Computed values

(110) wurtzite-stannite Ag2ZnSiS4 surface, 10.0 Å thick film by mBEEF → ionisation energy 5.93 eV
Nb4V3MoCr16 intermetallic (#215) by PET-OMat-S (machine-learned potential) → bulk elastic modulus 213 GPa
(11-20) CuSiAsS surface (#160), 9.4 Å thick film by HSE06 (remark: doubtful: it includes the strain energy of another functional's geometry) → surface energy σ 0.60 J/m²
(110) ordered W0.5Mo0.5Al surface (#99), 6.8 Å thick film by HSE03+SOC (remark: doubtful: it includes the strain energy of another functional's geometry) → surface energy σ 2.06 J/m²
potassium uranium fluoride (K2UF6) (#189), neutral H_i defect, 27-atom host supercell, chemical potentials taken from the elemental phases by OFR2 (remark: doubtful: it includes the strain energy of another functional's geometry) → energy of formation 1.61 eV
YPd2Ga intermetallic (#62) by r2SCAN+D3(BJ)-ATM → average DOS within approximately ±0.4 eV of the Fermi level 0.479 states/eV per atom
yttrium zinc silicide (Y2Zn5Si) (#11), Al_Zn defect (3-fold site), site fraction 1/20 by HSEsol → average DOS within approximately ±0.4 eV of the Fermi level 0.271 states/eV per atom
(010) SrAuSbTe3 surface (#11), 8.8 Å thick film by r2SCAN → surface energy σ 0.26 J/m²
MnPd5Ga intermetallic (#123), Ag_Pd defect (12-fold site), site fraction 1/20 by MACE-MPA-0 (machine-learned potential) → substitution energy E_sub 0.26 eV
WPd12 (Im-3), neutral C interstitial, 26-atom cell by OFR2 → average DOS within approximately ±0.4 eV of the Fermi level 0.936 states/eV per atom
Hf2RhZn intermetallic (#123), (110) slab, 7.0 Å thick film by HSE06 → electron work function 4.21 eV
ordered Ga0.25Al0.75P (#25), neutral V_Ga defect, biaxially strained by -0.75% in the (100) plane ({110} in cubic notation), cell of 32 atoms by EV93 (remark: doubtful: the moment doesn't fit the electron count, so bands are partly filled on this k-mesh) → total magnetic moment per cell 1.894 μB, largest local magnetic moment (spin contribution) 0.190 μB
(101) Ra2TeF2 surface (#139), 8.5 Å thick film by r2SCAN → calculated electronic band gap 1.96 eV
scandium iron cobalt antimonide (ScFeCo2Sb2) (#31), Rh_Co defect (next to 1 Fe, 4 Sb and 3 Sc), site fraction 1/8 by r2SCAN → substitution energy E_sub -0.95 eV
chromium nickel gallium sulfide (Cr4NiGaS8) (#216), neutral Ni_Cr defect, 28-atom host supercell, chemical potentials taken from the elemental phases by optPBE-vdW (remark: doubtful: it includes the strain energy of another functional's geometry) → energy of formation 1.04 eV
SrAg2Zn (R3m), (11-20) surface, 9.1 Å film by MS-B86bl → average DOS within approximately ±0.2 eV of the Fermi level 0.400 states/eV per atom
(10-10) wurtzite BP surface (#186), 11.0 Å thick film by PBEsol → surface energy σ 1.67 J/m²
Y3NiAl3Ge2 (P31m), Si substituting for Ge, 1 in 6 by r2SCAN+SOC → substitution energy E_sub 0.20 eV
In5P2As2Sb (#8) by HSE06 → calculated largest gap near EF 0.428 eV, calculated HOMO-LUMO gap 0.428 eV
cesium rubidium copper arsenide (CsRb3Cu2As2) (#6), neutral As_Cu defect, 32-atom host supercell, chemical potentials taken from the elemental phases by N12 (remark: doubtful: it includes the strain energy of another functional's geometry) → energy of formation 0.09 eV
lanthanum aluminum sulfide (LaAlS3) (#167) by PBEsol (remark: doubtful: the cell is unstable against strain in DFT) → VRH shear modulus G 17.07 GPa, aggregate Young's modulus Y (VRH) 48.11 GPa, C11 137.7 GPa, C12 83.82 GPa, C13 58.07 GPa, C33 125.1 GPa
Sb2S3, sheet by HSE06@PBE → ionisation energy 5.69 eV
strontium calcium telluride (SrCa2Te3) (#71) by SevenNet-0 (machine-learned potential) → E_form -1.69 eV atom⁻¹
hafnium tin selenide (Hf2SnSe6) (#12) by rVV10 → average DOS within approximately ±0.2 eV of the Fermi level 0.115 states/eV per atom
NdSb2O4I (P4/mmm) by HSE06 → magnetic moment 0.38 μB/atom
hafnium nickel silicide (Hf4NiSi) (#124), neutral Si_Ni defect, 24-atom host supercell, chemical potentials taken from the elemental phases by r2SCAN+rVV10 (remark: doubtful: it includes the strain energy of another functional's geometry) → energy of formation -1.36 eV
(0001) hcp Sn surface, 16.0 Å thick film by HSE06 → calculated electronic band gap 0.00 eV; vs expt.: bulk Sn (α (gray tin), Fd-3m): band gap 0.0 eV (zero-gap)
La2Cu3Al (P63/mmc) by BEEF-vdW → average DOS within approximately ±0.4 eV of the Fermi level 0.528 states/eV per atom
rubidium lithium chromium iodide (Rb2LiCrI6) (#164), (10-10) slab, 6.8 Å thick film by TASK → largest local magnetic moment (spin contribution) 3.532 μB
calcium zinc germanide (CaZn3Ge2) (#12), (100) slab, 14.4 Å thick film by PBEsol → surface energy σ 0.91 J/m²
Au8In intermetallic (#139) by PET-MAD-S 1.6 (machine-learned potential) → E_form -0.05 eV atom⁻¹
cadmium tin bromide (Cd2SnBr6) (#12), neutral V_Br defect (next to 1 Cd and 2 Sn), 36-atom host supercell, chemical potentials taken from the elemental phases by r2SCAN (remark: doubtful: it includes the strain energy of another functional's geometry) → energy of formation 2.67 eV